DFT results

- RuO2 (P42/mnm), rutile-type structure, in shear on (010) along [001], other stresses relaxed: r2SCAN meta-GGA (remark: run without spin, though a magnetic state lies lower at the highest stress) d(Ru–O) of the most stretched bond at shear strain γ = 0% 1.984 Å, d(Ru–O) of the most stretched bond at shear strain γ = 1.4% 1.988 Å, d(Ru–O) of the most stretched bond at shear strain γ = 3.5% 1.994 Å, d(Ru–O) of the most stretched bond at shear strain γ = 7% 2.004 Å, d(Ru–O) of the most stretched bond at shear strain γ = 10.5% 2.015 Å, d(Ru–O) of the most stretched bond at shear strain γ = 14% 2.026 Å